Simulation summary

With r2SCAN, we obtain for Mg substituting for Si at the (131) twin boundary in C54 TiSi2 (substituting on the most open Si site, one solute atom per 0.73 nm², with a the shortest axis and c the longest) (remark: not checked against measurements) a solute segregation energy, referenced to a substitutional site in bulk TiSi<sub>2</sub> (negative values favour segregation) of -0.50 eV.
With r2SCAN, we obtain for Mn-for-Ti substitutional defect at the coincidence heterointerface between C54 TiSi<sub>2</sub>(001) and bcc Ta(110) (substituting on the most open Ti site, one solute atom per 1.18 nm², matched at 6:15 surface cells, rotated by 10.7°, Ta strained by 1.6% and 0.2%, with a the shortest axis and c the longest) (remark: not checked against measurements; an idealized interface, with no sites tried inside the Ta) a solute segregation energy, referenced to a substitutional site in bulk TiSi<sub>2</sub> (negative values favour segregation) of -0.67 eV.
Calculations on the C54 TiSi<sub>2</sub>(001)/wurtzite AlN(000-1) (N-terminated) coincidence interface with S at a substitutional Ti site (one solute atom per 0.79 nm², matched at 4:9 surface cells, rotated by 0.1°, AlN strained by 2.5% and 1.9%, with a the shortest axis and c the longest) with RPBE (remark: not checked against measurements; an idealized interface, with no sites tried inside the AlN; the solute relaxes over 1 Å off that site) yield a minimum segregation energy over all sites, relative to a substitutional site in bulk TiSi<sub>2</sub> (negative if bound) of -2.26 eV.